Calculated properties

| compound | space group | functional | D(E) averaged from about 0.4 eV below to about 0.4 eV above EF [states/eV per atom] |
|---|---|---|---|
| BaCaRh₄In₂ | P2/m, #10 | mBEEF | 0.709 |